single tungsten adatom at an A-type step, with its square microfacet, on Mg(0001) | r2SCAN+rVV10 (remark: this method missed its lab check on metal adatoms; one such structure, met by chance) | Ead from the free atom, after surface incorporation or rearrangement: -5.333 eV
single B_ad on bare, dimerized Ge(100) (buckled, p(2×2)) | r2SCAN+rVV10 (remark: not checked against measurements; a lower site may have been missed; one such structure, met by chance) | Ead from the free atom, after surface incorporation or rearrangement: -4.504 eV
single Mo adatom at a triangular-microfacet step edge (B step) on the (0001) face of Zr | PBEsol (remark: the same calculation in r2SCAN+rVV10 missed its lab check on metal adatoms; one such structure, met by chance) | Ead from the free atom, after surface incorporation or rearrangement: -6.867 eV
isolated W atom adsorbed on Cu(111) covered by two pseudomorphic Zn overlayers | r2SCAN+rVV10 (remark: this method missed its lab check on metal adatoms; probably depends on the cell's size; functionals disagree on its spin; the added element's arrangement is assumed; one such structure, met by chance) | Ead from the free atom, after surface incorporation or rearrangement: -2.948 eV
one Cr adatom on Cl/Si(100)-(2×1) with Cl–Si–Si–Cl dimers | r2SCAN+rVV10 (remark: this method missed its lab check on metal adatoms; one such structure, met by chance) | Ead from the free atom, after surface incorporation or rearrangement: -2.265 eV
single Cr adatom at a triangular-microfacet step edge (B step) on the (111) face of Pd | PBEsol (remark: the same calculation in r2SCAN+rVV10 missed its lab check on metal adatoms; the program warned about an electronic state; one such structure, met by chance) | Ead from the free atom, after surface incorporation or rearrangement: -4.500 eV